| compound | space group | case | theory | remark | average electron effective mass [mₑ] |
|---|---|---|---|---|---|
| KScAg4O4 | I-4m2 | at 20 GPa | r2SCAN meta-GGA | - | 0.36 |
| Co2SbAsS2 | P21 | +1.6% biaxial strain in the (001) plane, other dimensions held | GGA-PBE | doubtful | 0.59 |
| Cd2ZnCl6 | P-3m1 | uniaxial strain ε = +1.5% along [11-20] | PBE+D3(BJ) | - | 0.37 |
| PbMgSSe | P-6m2 | on the lattice of PbCdSSe | PBE+D3(BJ) | - | 0.40 |
| palmierite-type Sr3P2O8 | - | biaxial ε_∥ = -0.8%, (0001) plane | GGA-PBE | - | 0.43 |
| Ga2AlP2Sb | I-4m2 | - | PBE+D3 | - | 0.08 |
| elpasolite Cs2KInF6 | Fm-3m | - | GGA-PBE | - | 0.57 |
| CdInAlO4 | R3m | biaxial ε_∥ = +0.75%, (0001) plane | LAK | - | 0.27 |